| Crystal | Symmetry | Theory | Mean density of states in a window of roughly ±0.4 eV centred on EF [states/eV per atom] |
|---|---|---|---|
| As4 Cd2 In1 V1 | I-4 | vdW-DF3-opt2 | 0.294 |